Computed values

- IrCo7 in P-6m2, +1.5% biaxial strain in the (0001) plane: PET-OMat-S (machine-learned potential) total energy per atom referenced to zero strain 6.465 meV/atom, ⟨σ∥⟩ (tension positive) 5.774 GPa
- Hg₄Te₃Se in P4̄3m, +1.6% [110] uniaxial strain, lateral dimensions fixed: DFT-LDA total energy per atom referenced to zero strain 1.765 meV/atom, applied uniaxial stress (σ > 0 for tension) 1.138 GPa
- Y2GaSn2As in Amm2, -2.4% uniaxial strain along [100]: DFT (PBE) (remark: doubtful) total energy per atom referenced to zero strain 4.623 meV/atom
- MgSO4 in Cmcm, +3.6% shear strain between [010] and [100]: CHGNet 0.3.0 (machine-learned potential) total energy per atom referenced to zero strain 1.675 meV/atom, stress in shear 1.102 GPa
- γ-TiCu in P4/nmm, biaxial ε∥ = -1%, (100) plane: DFT (PBE) (remark: doubtful: it includes the strain energy of another functional's geometry) total energy per atom referenced to zero strain 5.532 meV/atom
- Ga₃AlAs₄ in Pmm2, +3% [100] uniaxial strain, lateral dimensions fixed: PET-OMAD-S (machine-learned potential) total energy per atom referenced to zero strain 7.193 meV/atom, applied uniaxial stress (σ > 0 for tension) 3.306 GPa
- FeTaO4 in P21/c, -1.2% uniaxial strain along [100]: PET-OMat-S (machine-learned potential) total energy per atom referenced to zero strain 0.758 meV/atom, applied uniaxial stress (σ > 0 for tension) -1.938 GPa
- W₂MoSi₆ in C222, biaxial ε∥ = +1%, (001) plane: DFT (PBE) total energy per atom referenced to zero strain 3.205 meV/atom, ⟨σ∥⟩ (tension positive) 3.806 GPa